Simulation summary

1. LaPtPdAl₂(100) slab [P4/nmm, No. 129], 6.5 Å film: r2SCAN+SOC specific surface energy 1.33 J/m2
2. Mg₄In₃(0001) slab [P6₃/m, No. 176], 5.3 Å film: LDA DOS near EF (about ±0.2 eV) 0.483 states/eV per atom
3. ZnReF₆ [R3̄, No. 148]: HISS electron band mass 2.83 m_e
4. Au₄InSnSb₂ [Fmmm, No. 69]: r2SCAN cell volume per atom 23.1 Å³/atom
5. U₂Ir₂In [P4/mbm, No. 127]: rVV10 DOS near EF (about ±0.4 eV) 2.068 states/eV per atom, DOS spin polarization near EF 52.86 %, maximum spin magnetic moment on a single atom 1.414 Bohr magnetons
6. Mg₄TiIn [Amm2, No. 38]: PBEsol net magnetization 0.22 Bohr magnetons per atom
7. HfZr2Pd4As4 [P1], neutral Pd-on-Zr antisite (5-fold site), 33-atom cell: r2SCAN DOS near EF (about ±0.4 eV) 0.344 states/eV per atom
8. InGa₂AlP₄ [P3m1, No. 156], Sn_In center, 1 in 4: HSE06 calculated largest energy gap near the Fermi level 1.591 eV, calculated HOMO-LUMO gap 0.000 eV
9. Pd [R-3m], (0001) surface, 20.4 Å film: rVV10 calculated VBM–CBM gap 0.00 eV; vs expt.: bulk Pd (Fm-3m): band gap = 0 eV (a metal, no gap)
10. K2SnSeTe [P21/m]: HSE06 directionally averaged hole effective mass (harmonic mean) 0.418 m_e
11. Ga8Te5SeS2 [Pm]: HSE06+D3(BJ) (remark: doubtful: it includes the strain energy of another functional's geometry) Ga₈Te₅Se₃–Ga₈Te₅S₃ mixing energy (Pm endmembers as reference) 1.408 meV per atom
12. ordered Sn₀.₄Si₀.₁Ge₀.₅ [Cm, No. 8], Si_Ge⁰ center (site 3 of 5), 30-atom cell, from the pure elements: HSE06 (remark: doubtful: it includes the strain energy of another functional's geometry) formation enthalpy 0.16 eV
13. CaLaPt₄ [F4̄3m, No. 216], Pd_Pt center, 1 in 16: optB88-vdW DOS near EF (about ±0.4 eV) 0.589 states/eV per atom
14. Li₅CuO₄ [C2/m, No. 12], Cd_Cu center, 1 in 7: BEEF-vdW cell spin magnetic moment 0.999 Bohr magnetons, maximum spin magnetic moment on a single atom 0.165 Bohr magnetons
15. Pb7HgTe8 [Pmmm]: HSE06 calculated largest energy gap near the Fermi level 0.425 eV, calculated HOMO-LUMO gap 0.425 eV
16. Pt₂NiAg [P4/mmm, No. 123]: PBEsol polycrystalline longitudinal sound velocity 4.363 km/s, transverse acoustic velocity vT in polycrystalline form 2.082 km/s, elastic-constant Debye temperature TD 287.3 K